Computed values

[r2SCAN-D4/SMD//B3LYP-D4] oxidation of the silicon model compound Si(SiH₃)₃–H at the Si–H bond with HO₂⁻ in water, pathway other than the lowest located, oxidation via two or more elementary steps, 6 additional waters treated explicitly, 1 molar etchant (remark: this method missed its lab check): ΔG‡ at 25 °C (maximum rise in G from the reactants or any prior minimum) = 50.5 kJ mol⁻¹
[r²SCAN] AsIn in No. 216, sheared along [112̄] on the (111) plane with hydrostatic pressure held at 4 GPa, remaining stresses relaxed, stress and strain referenced to the hydrostatically compressed crystal: true shear stress τ at γ = 1.4% = 0.31 GPa, true shear stress τ at γ = 3.5% = 0.71 GPa, true shear stress τ at γ = 7% = 1.32 GPa, true shear stress τ at γ = 10.5% = 1.82 GPa, true shear stress τ at γ = 14% = 2.21 GPa, true shear stress τ at γ = 17.5% = 2.52 GPa
[r²SCAN] β-Si3N4 in P63/m, Al on Si's site next to interstitial H, net spin 0 μB at charge 0 and 1 μB at charge -1, in a metastable form at charge 0 (remark: one charge is never the lowest (negative U)): ΔQ in the one-dimensional configuration coordinate diagram (0/-1) = 1.90 amu^½ Å, maximum ionic displacement between the 0 and -1 charge states = 1.09 Å
[r²SCAN] Si in Fd-3m, Be on Si's site at the 90° Shockley partial, Burgers vector 1/6⟨112⟩, line along ⟨110⟩, glide plane (111), core structure: glide set, with the single-period reconstruction, one defect per 15.4 Å of line (remark: this method missed its lab check; the clean core has a lower form, which was corrected for): binding energy to the dislocation (positive = attractive) for a mid-gap Fermi level, charge state 0 at the core and -2 in the bulk = 0.71 eV, defect–dislocation binding energy for q = 0, positive for attraction = 1.10 eV, defect–dislocation binding energy for q = -1, positive for attraction = 0.76 eV, defect–dislocation binding energy for q = -2, positive for attraction = 0.29 eV
[HISS] 3C-GaP, V(P), total magnetization (μB): 0 for q = +1, 1 for q = 0 (remark: one charge is never the lowest (negative U); such values missed their lab check): lattice relaxation energy in charge state +1, starting from the relaxed structure of charge state 0 = 0.50 eV, lattice relaxation energy in charge state 0, starting from the relaxed structure of charge state +1 = 0.38 eV
[r2SCAN+rVV10] ZrCp(NMe2)3 adsorbed on bare Al(111), coverage 0.91 per nm², intact (remark: partly dissociated, with a bond stretched by over 18%): E_def,surf = 0.66 eV, adsorbate preparation energy = 3.49 eV, E_int between the deformed adsorbate and surface = -5.28 eV, non-local van der Waals contribution to the adsorption energy = -0.90 eV
[rev-vdW-DF2] surface reaction Al(CH₃)₂* + CuCl* → Al(CH₃)₂Cl* + Cu* on an Al/Cu-terminated η2-CuAl(001) slab in the b < c < a axis setting (remark: this method missed its lab check): activation energy relative to the separately adsorbed reactants = 0.31 eV
[HSE] sapphire (Al₂O₃), C(O)-F(O) complex, charge 0, spin 1/2, about C1 symmetry, nucleus: Al with 5 O at 1.88 to 2.06 Å and 1 C at 1.90 Å, 1.9 Å from the atom with the most spin (remark: the isotropic part lacks core polarization): ²⁷Al isotropic hyperfine coupling constant = 6.73 MHz, ²⁷Al anisotropic hyperfine constant b (A∥ = a + 2b) = 4.69 MHz
[PBEsol on rescaled RPBE geometries] Ni in Fm-3m, P trapped at a vacancy, ferromagnetic, vacancies in equilibrium, under 1 bar of P2, if no compound forms (remark: not checked against measurements; beyond the dilute limit, so only a formal value): log10 of the phosphorus solubility (atoms per host atom) at 100 °C = 29.8, log10 of the phosphorus solubility (atoms per host atom) at 400 °C = 14.8, log10 of the phosphorus solubility (atoms per host atom) at 800 °C = 7.9
[r2SCAN ΔSCF on r2SCAN+rVV10 geometries] amorphous InGaZnO4 with 6.9 OH per nm², surface Zn atom (bonded to 4 O; 2.6 Å below the adsorbate-free surface's top heavy atom) beside the adsorbed product of the step O-GaEt2* + H2O → O-GaEt(OH)* + C2H6 (earlier: GaEt3 binds at O-H and loses Et as C2H6), coverage 0.86 per nm² (remark: its lab check passed, but had no case like this; one small patch, and a learned potential made the glass; the surface is metastable, as it has a lower form; the product may have lower forms): Zn 2p3/2 binding energy shift relative to the substrate peak = 0.34 eV, initial-state Zn 2p3/2 chemical shift referenced to the substrate signal = 0.15 eV, screening component of the substrate-referenced zinc 2p3/2 binding-energy shift = 0.19 eV
[rev-vdW-DF2//r2SCAN+rVV10] bare α-quartz SiO2(0001), closed by siloxane bridges, etch step (*O)2SiF2 + H2O(g) → (*O)SiF2(OH) + *OH (H2O breaking the Si-O back bond; once the site has reacted with 2 HF), 1.44 nm² slab cell (remark: not checked against measurements): adsorption energy E_ads prior to reaction, with negative values for exothermic adsorption = -0.26 eV, product energy with respect to the separated reactants = -0.14 eV, minimum ΔE_rxn over the sites sampled (separated reactants → product) = -0.32 eV
[r2SCAN+rVV10] free-standing rutile (P42/mnm) TiO₂(110) slab with 4 cation layers, 2×1 supercell (38 Å²), on top and bottom faces alike 1 sets each of 3 O replaced by 2 N (remark: not checked against measurements; the k-mesh can miss a band edge): bulk-referenced electron affinity (average of the two surfaces) = 4.36 eV
[GGA-PBEsol] NbN in Fm-3m, under a constant hydrostatic tension of 2 GPa, in tension along [100], other stresses relaxed, stress and strain counted from the hydrostatic state (remark: in r2SCAN the structure is unstable, or nearly so, even before it's strained): true axial stress σ_t under 15% tensile strain = 29.6 GPa
[r2SCAN ΔSCF] gallium zinc oxide (amorphous, 1 Ga per 2 Zn), Ga atom (with a share of the trapped electrons; neighbours O at 1.88, 1.90 and 1.91 Å; nearest metal Zn at 2.42 Å; 4.68 Å from the defect) at interstitial H (charge -1; as a hydroxyl; nearest metals Ga at 2.5 Å, Zn at 2.6 Å, Zn at 2.7 Å, Zn at 2.8 Å and Ga at 2.8 Å) (remark: not checked against measurements; a learned potential made the glass; metals trap two of the electrons, and in HSE06 such forms are almost never as stable as charge +1; without the cell's charged background, about 0.2 eV higher per unit of positive charge): Ga 2p core-level binding energy shift relative to the Ga average in the defect-free film = -0.51 eV
[r²SCAN] indium zinc oxide (amorphous, 1 In per 2 Zn), O atom (bonded to 4 Zn; 3.37 Å from the defect) at interstitial H (charge -1; as H on metal; nearest metals Zn at 1.7 Å, Zn at 1.7 Å, Zn at 2.6 Å, Zn at 2.7 Å and Zn at 2.9 Å) (remark: such values missed their lab check; a learned potential made the glass; usually not the lowest form at this charge; includes a lasting rearrangement of the glass): ¹⁷O quadrupole coupling constant (C_Q) = -3.11 MHz, η (EFG) = 0.65
[GGA-PBEsol] MoSi₂ in No. 139, randomly distributed substitutional Mo on Si sites, starting from ferromagnetic order, with defects on 5% of silicon positions, or 3.2 out of 100 sites in the crystal (remark: relaxed without spin): average magnitude of the atomic magnetic moments = 0.00 μ_B, largest local magnetic moment magnitude = 0.00 μ_B
[ωB97M-V//ωB97X-D3(BJ)] gaseous InCl3(CO), name: carbonyltrichloroindium (remark: not checked against measurements): EA (adiabatic, anion made up of loosely associated fragments) = 2.14 eV, vertical photodetachment energy of the anion (loosely associated fragments) = 3.48 eV
[DD-r2SCAN] monoclinic O₂Zr in No. 14, Y(Zr)-Hᵢ complex, most favourable atomic arrangement for each defect charge (remark: the pair may not be bound; not checked against measurements): trap level E_t − E_v (0/2−) = 4.65 eV, dε(0/-2)/dP, referenced to the VBM = 30 meV/GPa, rate of change with pressure of E_C − E_T for the (0/-2) level = -28 meV/GPa
[RPBE] O₂Ru in No. 136, rutile-type structure, shear on (010) along [001], other stresses relaxed (remark: not checked against measurements; in r2SCAN an instability sets in before the peak; the crystal gives way abruptly): engineering shear strain γ at the ideal shear strength = 24.5 %
[harmonic transition-state theory on RPBE//rev-vdW-DF2] splitting of surface-bound Si₃H₈ into adsorbed SiH₃SiH₂SiH₂ and one hydrogen adatom on the silicon-terminated (101̄2) face of NbSi₂ precovered with 9.1 chlorine atoms per square nanometer, slab cell with a surface area of 1.53 nm² (remark: the layer has a lower arrangement that the search missed; the surface itself rearranges; the layer rearranges into a higher form than its reference, and a lower one may exist; the search may have missed a lower arrangement of the layer; may include a further rebuilding of the surface; the barrier may be far too high, as the top wasn't joined to the reactant; getting through the layer probably has a higher barrier; no saddle, as the path falls straight to the products; further bonds break past the saddle): base-10 logarithm of the reaction probability per incident gas molecule at 300 °C, if not blocked by the layer = -23.4
[RPBE//rev-vdW-DF2] the reaction Ni(acac)2* → Ni(CH3C(O)CC(CH3)O)(acac)* + H* on Al/Ni-terminated NiAl(110) precovered with 3.0 C2H5 per nm², 1.64 nm² cell, acac: acetylacetonate (remark: the reactant is unbound in this method, so this means little): activation barrier relative to the adsorbed reactant = 2.61 eV
[r²SCAN] indium zinc oxide (amorphous, 1 In per 3 Zn), Zn atom (bonded to 4 O; 3.94 Å from the defect) at an O vacancy holding one H (charge -1; as H on metal; the missing O was bonded to 2 In and 2 Zn; nearest metals Zn at 1.9 Å, In at 1.9 Å, Zn at 2.1 Å, In at 2.4 Å and Zn at 2.7 Å) (remark: such values missed their lab check; a learned potential made the glass; it may ionize in a larger cell; metals trap two of the electrons, and in HSE06 such forms are almost never as stable as charge +1): C_Q(⁶⁷Zn) = -11.8 MHz, η (EFG) = 0.25
[ωB97M-V/SMD//B3LYP-D4] reaction of the F⁻ anion with Sn(OH)–OSnOH (model compound for SnO) that cleaves the Sn–O linkage in water, extra explicit waters: 3, etchant: 1 M, path: new group binds to the metal first (remark: this method missed its lab check; the metal has fewer neighbors than in many solids, so may react far more easily than its film; the metal may hold too few waters; ωB97M-V's barriers on metals are below measured ones; forms with a further bridge, which can be much lower, were left out): gas-phase electronic contribution to ΔG‡ at 25 °C = -3.9 kJ mol⁻¹, solvation part of ΔG_act (continuum model, T = 25 °C) = 31.3 kJ mol⁻¹, ΔZPE‡ at 25 °C = -0.4 kJ mol⁻¹, thermal enthalpy contribution to the Gibbs free energy of activation at 25 °C = -3.4 kJ mol⁻¹, entropic barrier −TΔS‡ at 25 °C = 6.6 kJ mol⁻¹
[r²SCAN] In-Ga-Zn oxide (amorphous, 2:1:3 metal atomic ratio), O atom (of a hydroxyl; neighbours Zn at 2.06 Å (which has 4 O), In at 2.08 Å (5 O), Zn at 2.14 Å (5 O); H at 1.037 Å; 1.04 Å from the defect) at interstitial H (charge +1; as a hydroxyl; nearest metals In at 2.4 Å, Zn at 2.4 Å, Zn at 2.5 Å, Zn at 2.6 Å and Zn at 2.7 Å) (remark: not checked against measurements; a learned potential made the glass; without the cell's charged background, about 0.2 eV higher per unit of positive charge; with the core hole its sign may differ): O 1s binding energy shift in the initial-state approximation, relative to the O mean in the pristine film = 0.57 eV, initial-state ΔBE(O 1s) vs. the same atom without the defect = 0.83 eV